According to r²SCAN+rVV10, NiSnSe4 (space group C2/m) has a layer thickness between outermost nuclei of 2.99 Å, a layer spacing in the crystal of 5.60 Å and a shortest contact between layers of 3.48 Å. According to r²SCAN+rVV10, orthorhombic TiGeSe4 (space group #36) has a layer thickness between outermost nuclei of 6.66 Å, a layer spacing in the crystal of 7.49 Å and a shortest contact between layers of 3.59 Å. At the r²SCAN+rVV10 level, rhombohedral AlSiSe (space group #166) shows a layer thickness between outermost nuclei of 7.87 Å, a layer strain when freed of 0.0 %, a layer spacing in the crystal of 11.22 Å and a shortest contact between layers of 4.01 Å. At the r²SCAN+rVV10 level, rhombohedral AlSiS (space group #166) shows a layer thickness between outermost nuclei of 7.64 Å, a layer strain when freed of 0.0 %, a layer spacing in the crystal of 10.85 Å and a shortest contact between layers of 3.86 Å. According to r²SCAN+rVV10, monoclinic C4H8BF4LiO (space group #14) has a layer thickness between outermost nuclei of 8.28 Å, a layer spacing in the crystal of 7.84 Å and a shortest contact between layers of 2.33 Å. According to r²SCAN+rVV10, rhombohedral intermetallic Ba2IrCu (space group #160) has a layer thickness between outermost nuclei of 3.96 Å, a layer strain when freed of 0.6 %, a layer spacing in the crystal of 8.35 Å and a shortest contact between layers of 4.98 Å. At the r²SCAN+rVV10 level, SnGeS2 (space group Pmc21) shows a layer thickness between outermost nuclei of 2.78 Å, a layer spacing in the crystal of 5.40 Å and a shortest contact between layers of 3.26 Å. According to r²SCAN+rVV10, Nb2NiSe2S4 (space group C2/m) has a layer thickness between outermost nuclei of 3.89 Å, a layer spacing in the crystal of 6.14 Å and a shortest contact between layers of 3.51 Å. At the r²SCAN+rVV10 level, MnVTe4 (space group P2/m) shows a layer thickness between outermost nuclei of 3.30 Å, a layer spacing in the crystal of 6.23 Å and a shortest contact between layers of 3.73 Å. At the r²SCAN+rVV10 level, monoclinic PtSnF6 (platinum tin fluoride) (space group #12) shows a layer thickness between outermost nuclei of 3.00 Å, a layer spacing in the crystal of 4.21 Å and a shortest contact between layers of 2.76 Å. According to r²SCAN+U+rVV10, Ti2BrCl3 (space group Pmn21) has a layer thickness between outermost nuclei of 2.98 Å, a layer strain when freed of 0.0 %, a layer spacing in the crystal of 5.96 Å and a shortest contact between layers of 3.70 Å. According to r²SCAN+rVV10, monoclinic NiMnFeS3 (nickel manganese iron sulfide) (space group #11) has a layer thickness between outermost nuclei of 3.00 Å, a layer strain when freed of 0.0 %, a layer spacing in the crystal of 5.65 Å and a shortest contact between layers of 3.49 Å. At the r²SCAN+rVV10 level, orthorhombic YSeCl (space group #59) shows a layer thickness between outermost nuclei of 5.80 Å, a layer spacing in the crystal of 7.55 Å and a shortest contact between layers of 3.79 Å. According to r²SCAN+rVV10, orthorhombic AuAlTe2 (gold aluminum telluride) (space group #72) has a layer thickness between outermost nuclei of 3.13 Å, a layer spacing in the crystal of 4.96 Å and a shortest contact between layers of 3.75 Å. According to r²SCAN+rVV10, rhombohedral intermetallic Sr2NiGa (space group #160) has a layer thickness between outermost nuclei of 3.93 Å, a layer strain when freed of 1.8 %, a layer spacing in the crystal of 8.13 Å and a shortest contact between layers of 4.65 Å. According to r²SCAN+rVV10, monoclinic Ag(BF4)2 (space group #12) has a layer thickness between outermost nuclei of 6.01 Å, a layer spacing in the crystal of 4.75 Å and a shortest contact between layers of 2.72 Å. According to r²SCAN+rVV10, trigonal SnSiTe3 (space group #162) has a layer thickness between outermost nuclei of 3.94 Å, a layer strain when freed of -0.2 %, a layer spacing in the crystal of 7.21 Å and a shortest contact between layers of 4.02 Å. According to r²SCAN+rVV10, rhombohedral La4P2Te (space group #166) has a layer thickness between outermost nuclei of 10.78 Å, a layer strain when freed of -0.7 %, a layer spacing in the crystal of 14.10 Å and a shortest contact between layers of 4.10 Å. According to r²SCAN+U+rVV10, monoclinic KHgCoCl6 (potassium mercury cobalt chloride) (space group #5) has a layer thickness between outermost nuclei of 5.38 Å, a layer spacing in the crystal of 7.87 Å and a shortest contact between layers of 3.28 Å. According to r²SCAN+rVV10, Sr2P (space group P-3m1) has a layer thickness between outermost nuclei of 3.15 Å, a layer strain when freed of 0.0 %, a layer spacing in the crystal of 7.48 Å and a shortest contact between layers of 5.05 Å. At the r²SCAN+rVV10 level, monoclinic NiMnTe2 (nickel manganese telluride) (space group #14) shows a layer thickness between outermost nuclei of 4.39 Å, a layer spacing in the crystal of 7.16 Å and a shortest contact between layers of 3.92 Å. According to r²SCAN+rVV10, InBr2Cl (space group C2) has a layer thickness between outermost nuclei of 3.17 Å, a layer spacing in the crystal of 6.21 Å and a shortest contact between layers of 3.78 Å. According to r²SCAN+rVV10, rhombohedral intermetallic Ba2Pt2Al (space group #166) has a layer thickness between outermost nuclei of 5.22 Å, a layer strain when freed of 0.8 %, a layer spacing in the crystal of 9.68 Å and a shortest contact between layers of 4.31 Å. According to r²SCAN+rVV10, orthorhombic C12H8CdN10S2 (space group #41) has a layer thickness between outermost nuclei of 10.82 Å, a layer spacing in the crystal of 9.38 Å and a shortest contact between layers of 2.56 Å. According to r²SCAN+rVV10, rhombohedral GaS (gallium sulfide) (space group #166) has a layer thickness between outermost nuclei of 4.57 Å, a layer strain when freed of 0.0 %, a layer spacing in the crystal of 7.75 Å and a shortest contact between layers of 3.80 Å. At the r²SCAN+rVV10 level, monoclinic FeNb2S6 (iron niobium sulfide) (space group #12) shows a layer thickness between outermost nuclei of 3.61 Å, a layer spacing in the crystal of 5.95 Å and a shortest contact between layers of 3.38 Å. At the r²SCAN+rVV10 level, orthorhombic intermetallic Ba6Au2Ga (space group #69) shows a layer thickness between outermost nuclei of 3.79 Å, a layer spacing in the crystal of 7.60 Å and a shortest contact between layers of 4.75 Å. At the r²SCAN+rVV10 level, monoclinic ordered Bi2Te1.5Se1.5 (space group #8) shows a layer thickness between outermost nuclei of 7.32 Å, a layer strain when freed of -0.4 %, a layer spacing in the crystal of 10.20 Å and a shortest contact between layers of 3.83 Å. At the r²SCAN+rVV10 level, monoclinic USnSe4 (uranium tin selenide) (space group #12) shows a layer thickness between outermost nuclei of 3.19 Å, a layer spacing in the crystal of 6.24 Å and a shortest contact between layers of 3.82 Å. According to r²SCAN+rVV10, monoclinic CuSe2Br (space group #14) has a layer thickness between outermost nuclei of 3.17 Å, a layer spacing in the crystal of 5.30 Å and a shortest contact between layers of 3.42 Å. According to r²SCAN+rVV10, rhombohedral La4Ir2Te (lanthanum iridium telluride) (space group #166) has a layer thickness between outermost nuclei of 10.50 Å, a layer strain when freed of 0.0 %, a layer spacing in the crystal of 13.93 Å and a shortest contact between layers of 4.21 Å. According to r²SCAN+rVV10, rhombohedral intermetallic Sr2MgRh (space group #160) has a layer thickness between outermost nuclei of 4.01 Å, a layer strain when freed of 0.6 %, a layer spacing in the crystal of 7.94 Å and a shortest contact between layers of 4.61 Å.